First-principles data

Calculations on CoNiAl2 (space group Fm-3m) with DFT (r2SCAN) yield an average formation energy E_f for a vacancy set of 1.22 eV.